Simulation summary

compound	space group	method	remark	ΔH_mix relative to ZrV2 (Fd-3m) and ZrZn2 (Fd-3m) [meV atom⁻¹]
Zr2VZn3	R-3m	DFT-LDA	doubtful: it includes the strain energy of another functional's geometry	46.80